First-principles data

According to HSE06, LiAuI4 (space group C2/c) has a calculated band gap of 1.05 eV.
At the HSE06 level, Cs2HgPdF6 (space group Fm-3m) shows a net moment of 0.00 μB/atom.